Q: What does SevenNet-0 (machine-learned potential) give for Fe2MoTe6 in C2/m (remark: doubtful: it includes the strain energy of another functional's geometry)?
A: The formation energy is -0.17 eV/atom.

Task: estimate the PBEsol result for Gd3TiO in P-4m2 (on the lattice of Gd3ZrO) (remark: doubtful).
Answer: bulk modulus B$_{0}$ 66 GPa

Task: estimate the AM05 result for LaB$_{4}$C$_{4}$ in P$\bar{6}$m2, no. 187.
Answer: DOS near E$_{F}$ (about ±0.2 eV) 0.397 states/eV per atom

Q: What does mBEEF give for elpasolite Cs$_{2}$KGaF$_{6}$ (+3% uniaxial strain along [001])?
A: The calculated bandgap energy is 7.25 eV.

Q: What does r2SCAN give for BaCdNH in P6$_{3}$mc, no. 186?
A: The m$_{e}$* is 0.26 mₑ.

Q: What does r2SCAN give for In$_{2}$GaAlN$_{4}$ in Amm2, no. 38 (-0.5% uniaxial strain along [100])?
A: The average volume per atom is 13.1 Å^3/atom.

Q: What does HSE06 give for KUCuSe$_{3}$ in Cmcm, no. 63 (remark: doubtful: it includes the strain energy of another functional's geometry)?
A: The formation energy is -1.43 eV/atom.

Task: estimate the r2SCAN result for wurtzite InAs in P63mc (+6.75% shear strain between [0001] and [1-100]).
Answer: E(ε) − E(0) 9.349 meV/atom and shear stress 1.550 GPa